Sn₂GeSi₅ in No. 35 by PBEsol => formation energy from the elements 0.1 eV/atom
BiIn₄Sb₂Se in No. 121 by rev-vdW-DF2 (remark: doubtful: it includes the strain energy of another functional's geometry) => formation energy from the elements -0.1 eV/atom
AlCe₃N in No. 221 by PBEsol => formation energy from the elements -0.7 eV/atom
InAlLi₂Se₄ in No. 82 by LDA => formation energy from the elements -1.0 eV/atom
VZrTa₂N₄ in No. 99 by MACE-MPA-0 (machine-learned potential) (remark: not the ground state) => formation energy from the elements -1.2 eV/atom
Fe₄HfMg in No. 216 by r2SCAN => formation energy from the elements 0.0 eV/atom
Fe₂SiGe in No. 123 by PBEsol => formation energy from the elements -0.3 eV/atom
MgCa₂O₃ in No. 164 by r2SCAN => formation energy from the elements -3.1 eV/atom
ZnCdSSe in Pmc21 by MS0 => formation energy from the elements -0.7 eV/atom
Ca₃Sr₃SiS₈ in No. 166 by rev-vdW-DF2 => formation energy from the elements -1.9 eV/atom
Pd₃B in No. 182 by SCAN => formation energy from the elements -0.3 eV/atom
Ca₂NaAsO in No. 123 by HSE06 => formation energy from the elements -1.7 eV/atom
Zn₂Pt₂YSr in No. 164 by LDA => formation energy from the elements -0.8 eV/atom
Ge₂Zn₃O₅ in No. 8 by HSE06 => formation energy from the elements -1.2 eV/atom
W₂Ti₂N₃ in No. 139 by LDA => formation energy from the elements -1.4 eV/atom
ZnFeY₂C in No. 123 by HSE06 => formation energy from the elements -0.1 eV/atom
La2AgP2O in C2/m by PBEsol => formation energy from the elements -1.7 eV/atom
Cu₄LiNaK₂Se₄ in No. 12 by rMS-RPBEl (remark: doubtful: it includes the strain energy of another functional's geometry) => formation energy from the elements -0.6 eV/atom
NiGe₂ in No. 225 by RPA@r²SCAN => formation energy from the elements -0.1 eV/atom
RuMoVTa in No. 216 by vdW-DF2 => formation energy from the elements -0.3 eV/atom
Sr₂NBr in No. 160 by PBEsol => formation energy from the elements -1.4 eV/atom
GaAl₄InN₆ in No. 8 by r2SCAN => formation energy from the elements -1.2 eV/atom
IrCdRbI₂Br₂Cl₂ in No. 1 by BEEF-vdW => formation energy from the elements -1.0 eV/atom
Ga₂PdLaSi in No. 44 by r2SCAN => formation energy from the elements -0.8 eV/atom